{"formula": "ordered Cd0.375Zn0.625S0.25Te0.75", "sg": "#8", "case": "neutral vacant Cd site (VCd) (next to 4 Te), 32-atom cell, μi = μi(pure element)", "xc": "HSE06", "remark": "doubtful: it includes the strain energy of another functional's geometry", "defect formation energy [eV]": 2.76}